DFT results

formula & space group & case & method & remark & result \\
\hline
alpha-quartz SiO2 & P3221 & Fe on Si's site, charge +1, spin 3/2, about C2 symmetry, nucleus: O with 1 Fe at 1.69 Å and 1 Si at 1.69 Å, 1.69 Å from the atom with the most spin, mean of 2 alike & DD-PBE0 on HSE06 geometries & - & isotropic part of the ¹⁷O hyperfine tensor -19.2 MHz; ¹⁷O anisotropic hfi parameter (A∥ − a)/2 18.5 MHz; ¹⁷O quadrupole coupling constant -10.2 MHz; site spin magnetisation (Voronoi-cell integration) -0.181 electrons \\
GeFBr⁻ + F dissociation channel of electron attachment to an isolated GeF2Br molecule & - & - & r2SCAN-D4//ωB97X-D3(BJ) & not checked against measurements & thermochemical threshold E_th(0 K) 1.97 eV \\
the gas-phase dissociation Mo(CO)(N2) → Mo(CO) + N2 & - & - & CCSD(T)//ωB97X-D3(BJ) & not checked against measurements; a ground state's spin is unsure & bond cleavage energy at 0 K 0.71 eV \\
bare Cu(111) & - & O atom (bonded to S, and to 2 Cu of the surface) of intact adsorbed SO2, coverage 1.14 per nm² & r2SCAN+rVV10 & - & oxygen–sulfur bond length 1.57 Å; min. O-Cu bond length (to surface) 2.04 Å; d_max(O–Cu_surf) 2.33 Å; vertical distance above the highest heavy atom of the adsorbate-free surface 1.8 Å \\
the gas-phase reaction HfCpCl3 + cyclo[NHSiH2NHSiH2] → Hf(NHSiH2NHSiH2Cl)CpCl2 & - & second reactant: a molecular model of a silazane ring of two Si; surface modeled: silicon nitride & ωB97X-D3(BJ) & the new group bends back onto the metal, which a surface may not allow; a structure keeps a stray imaginary mode & ΔS_rxn at 298 K and 1 bar -188.3 J/(mol K); zero-point energy correction to the reaction enthalpy 9.8 kJ mol⁻¹ \\
bare (0001) face of ruthenium & - & trichloro(cyclopentadienyl)hafnium adsorbed on a full inhibitor layer of aniline (bound by aniline → C6H6N* + ½ H2; 1.9 per nm²), 1.57 nm² cell & rev-vdW-DF2//r2SCAN+rVV10 & not checked against measurements & molecular ΔE_ads (negative for binding) -2.15 eV \\
HfZrO4 & Pc & F on O's site next to a vacancy of O, polar orthorhombic phase, Hf and Zr in alternate (001) planes, charge 0, spin 1/2, on the O site with 2 Hf and 1 Zr at a mean 2.11 Å and the O site with 2 Hf and 2 Zr at a mean 2.19 Å, about C1 symmetry, nucleus: Zr with 7 O at 2.03 to 2.30 Å, 3.56 Å from the atom with the most spin & DD-PBE0 on HSE06 geometries & not checked against measurements & ⁹¹Zr quadrupole coupling constant C_Q 23.6 MHz \\
Ruddlesden-Popper Sr2TiO4 with 1 K for Sr and 1 Ta for Ti in 4 formula units & - & lowest arrangement found, stress-free, space group Pmm2, the ideal Ruddlesden-Popper cell's axes a ≤ b, single domain at 0 K and fixed strain & LDA & the same calculation in r2SCAN+rVV10 missed its lab check & dielectric constant along b between fields of ±1 MV/cm 78.4; change in polarization along b on applying 1 MV/cm 6.86 μC/cm²; ESD at 1 MV/cm along b 3.22 J/cm³ \\